When CH3CH2I* → CH3CHI* + H* on Ru(0001) precovered with 0.6 cymene nm⁻² (1.59 nm² cell, cymene: p-cymene) is calculated with r2SCAN+rVV10//rev-vdW-DF2 (remark: the same calculation in rev-vdW-DF2 missed its lab check on clean surfaces' barriers; only an estimate, as no saddle converged; further bonds break past the saddle; the top lies below the separated reactants or products), the activation energy (E_a) relative to the adsorbed reactant state is 0.39 eV and the E_a of the reverse step, with the products adsorbed apart as the reference is -1.13 eV.
We ran RPBE//rev-vdW-DF2 on the reaction H2* → 2 H* on Ir(211) precovered with 9.1 O per nm² (1.09 nm² cell) (remark: a pose with a barely broken bond is lower; an adsorbed state may be short-lived; the layer has a lower arrangement that the search missed; the search may have missed a lower arrangement of the layer; the saddle is mainly another motion than the bond's breaking) and found that its activation energy (E_a) relative to the adsorbed reactant state is 0.37 eV.
When the (CH3)2NNH2* → N(CH3)2* + NH2* elementary step on rhodium (111) with 1.9 acac ligands per square nanometre (1.57 nm² cell, acac: acetylacetonate) is calculated with rev-vdW-DF2 (remark: this method missed its lab check on clean surfaces' barriers), the activation energy (E_a) relative to the adsorbed reactant state is 0.60 eV.
When the reaction Hf(CH3O)(MeCp)2(NH2)* → Hf(MeCp)2(NH2)* + CH3O* on Hf/N-terminated HfN(100) is calculated with optB88-vdW//rev-vdW-DF2 (remark: the same calculation in rev-vdW-DF2 missed its lab check), the activation energy (E_a) relative to the adsorbed reactant state is 1.23 eV.
We ran r2SCAN+rVV10//rev-vdW-DF2 on the reaction AlH2* → AlH* + H* on Al/Ru-terminated RuAl(110) (remark: the same calculation in rev-vdW-DF2 missed its lab check; the slab's lower magnetic state isn't used) and found that its activation energy (E_a) relative to the adsorbed reactant state is 0.06 eV.
We ran r2SCAN+rVV10//rev-vdW-DF2 on the dissociation CH3OH* → CH2OH* + H* on the Mo(110) surface precovered with 1.1 toluene molecules per nm² (slab cell with a surface area of 1.75 nm²) (remark: the same calculation in rev-vdW-DF2 missed its lab check on clean surfaces' barriers) and found that its activation energy (E_a) relative to the adsorbed reactant state is 0.70 eV and its E_a of the reverse step, with the products adsorbed apart as the reference is 1.24 eV.
When the loss of one H atom from adsorbed CHN(CH)CH2CHN to the Co/Si-terminated CoSi2(110) surface, leaving CHN(CH)CHCHN* and H* is calculated with RPBE//rev-vdW-DF2, the activation energy (E_a) relative to the adsorbed reactant state is 0.82 eV.
We ran RPBE//rev-vdW-DF2 on the reaction CH3* → CH2* + H* on Si-terminated MnP-type RhSi(011) (axes b < a < c) precovered with 8.8 CH3 per nm² (1.58 nm² cell) (remark: the layer rearranges into a lower form than its reference; the layer has a lower arrangement that the search missed; counts from the reactant's rearranged layer; the search may have missed a lower arrangement of the layer) and found that its activation energy (E_a) relative to the adsorbed reactant state is 0.75 eV.
We ran rev-vdW-DF2 on the reaction Ni(EtCp)2* → Ni(EtCp)* + (EtCp)* on Ni/Si-terminated NiSi(111) precovered with 2.6 H per nm² (1.54 nm² cell) (remark: this method missed its lab check on clean surfaces' barriers; DFT didn't follow the whole path) and found that its activation energy (E_a) relative to the adsorbed reactant state is 1.41 eV.
When bond scission in SiHBr* yielding SiBr* + H* on Si-terminated HfSi(210) (axes chosen so that b < c < a) is calculated with r2SCAN+rVV10//rev-vdW-DF2 (remark: the same calculation in rev-vdW-DF2 missed its lab check), the activation energy (E_a) relative to the adsorbed reactant state is 0.52 eV.
When dissociation of adsorbed cyclo[CH(SiH)CHCHCHCH] into adsorbed Cp and adsorbed SiH on Mo/Si-terminated tetragonal MoSi2(110) is calculated with r2SCAN+rVV10//rev-vdW-DF2 (remark: the same calculation in rev-vdW-DF2 missed its lab check), the activation energy (E_a) relative to the adsorbed reactant state is 0.78 eV.
We ran RPBE//rev-vdW-DF2 on Al(CH3)2Cl2* → Al(CH3)Cl2* + CH3* on Al-terminated Ni2Al3(10-11) and found that its activation energy (E_a) relative to the adsorbed reactant state is 0.63 eV.
When H atom transfer from adsorbed CH2CC to the Al-terminated NiAl(100) surface, leaving CHCC* is calculated with RPBE//rev-vdW-DF2, the activation energy (E_a) relative to the adsorbed reactant state is 1.38 eV.
We ran RPBE//rev-vdW-DF2 on the surface reaction Ti(CH2)Cl3_ads → TiCl3_ads + CH2_ads at the Si/Ti-terminated (0001) surface of Ti5Si3 (remark: the program warned about an electronic state; the top lies below the separated reactants or products) and found that its activation energy (E_a) relative to the adsorbed reactant state is -0.04 eV.